Calculations on 3R-tungsten disulphide (space group R3m) (+2.4% (0001) biaxial strain, out-of-plane dimension fixed) with HSE06+D3(BJ) yield a calculated minimum direct band gap of 2.001 eV. As measured, unstrained WS2 (3R, R3m) has a smallest direct gap of 2.06 eV (77 K, A exciton transition energy, exciton binding not added).
With GW (G₀W₀@r2SCAN), we obtain for rhombohedral CdB<sub>2</sub>PbO<sub>6</sub> (space group R-3) a calculated minimum direct band gap of 3.484 eV.